Calculated properties

Within PET-MAD-S 1.6 (machine-learned potential), a neutral Ca-on-Ba antisite in BaCaAu2 (Fm-3m) (32-atom cell, from the pure elements) is found to have an E_form of -0.06 eV. Within OFR2, a neutral Ag interstitial in SrAgCuGe2 (I-4m2) (25-atom cell, from the pure elements) (remark: doubtful: it includes the strain energy of another functional's geometry) is found to have an E_form of 1.45 eV. Within GGA-PBEsol, Fe4Co7Pt3 (P4mm) is found to have a density of states within about 0.4 eV of the Fermi energy of 0.917 states/eV per atom, a spin polarization around the Fermi energy of -49.01 % and a maximum spin magnetic moment on a single atom of 2.734 μB. The (11-20) facet of U2PN2 (#164) (3.7 Å thick) was studied in DFT-LDA, where its total magnetic moment per atom equals 0.58 μB/atom. Within PBEsol+DMFT, VNa3O3S (#161) is found to have a largest persistent d-electron local moment in the paramagnet of 0.045 μB and a largest instantaneous d-shell moment m_inst of 1.524 μB. Within r²SCAN, substitutional Sn on the P site in Sr2P2O7 (#12) (x_Sn = 25%) is found to have a unit-cell edge length a of 7.212 angstrom, a unit-cell parameter b of 9.770 angstrom, a length of lattice vector c of 4.920 angstrom, an average nearest-neighbor distance at the 4-coordinate dopant site of 1.952 angstrom and a volume change per atom of 5.340 %. Within GGA-PBEsol, a neutral Cu-site vacancy (4-fold site) in Cu7SrO12 (#204) (40 atoms per supercell) is found to have a density of states within about 0.4 eV of the Fermi energy of 0.715 states/eV per atom. Bi2SmLi3 (#164) was studied in PBEsol+SOC, where its density of states within about 0.2 eV of the Fermi energy equals 1.798 states/eV per atom, its maximum spin magnetic moment on a single atom equals 5.379 μB and its max. abs. orbital moment on a single atom equals 2.118 μB. The (110) surface of La3Pt3P2 (Cmcm) (7.8 Å film) was studied in r²SCAN, where its density of states within about 0.2 eV of the Fermi energy equals 0.573 states/eV per atom. Within GGA-PBEsol, substitutional Se on the S site (next to 1 Ag and 3 Ni) in AgNi6S8 (#148) (site fraction 1/16) is found to have a substitution energy E_sub of 0.31 eV. Within GGA-PBEsol, the (010) facet of Mo3Tb2Si4 (#14) (10.2 Å thick) is found to have a mean distance to the closest neighbouring atom of 2.555 angstrom, a z_max − z_min of the slab's atomic positions of 9.376 angstrom and a closest atom–atom distance of 2.397 angstrom. The (10-10) surface of IrCo4Pt (P-3m1) (9.0 Å film) was studied in r²SCAN, where its density of states within about 0.2 eV of the Fermi energy equals 0.840 states/eV per atom, its spin polarization around the Fermi energy equals -49.85 % and its maximum spin magnetic moment on a single atom equals 2.185 μB.